First-principles data

surfaceward diffusion of C at RhSi(011) with the MnP structure (Si termination), axes b < a < c, 1.3 C atoms/nm², from its most stable site 2.15 to 4.3 Å deep to that up to 2.15 Å deep | rev-vdW-DF2 (remark: not checked against measurements; a whole plane shifted sideways, so it may depend on the slab's size) | energy barrier for the entire pathway, neglecting zero-point vibrational energy: 1.14 eV | ZPE correction to E_a: -0.05 eV | pre-exponential factor at 300 °C: 1e+13 s⁻¹